Calculated properties

r2SCAN and r2SCAN+rVV10 run on Ba3BiP (#62) finished: total (electronic + ionic) dielectric constant = 18.4
r2SCAN and r2SCAN+rVV10 run on ZnIn3AsSe4 (#1) finished: total (electronic + ionic) dielectric constant = 10.9
r2SCAN run on BaCa2Ti2H14 (#139) finished: total (electronic + ionic) dielectric constant = 11.9
r2SCAN and r2SCAN+rVV10 run on CsBaPS4 (#62) finished: total (electronic + ionic) dielectric constant = 8.8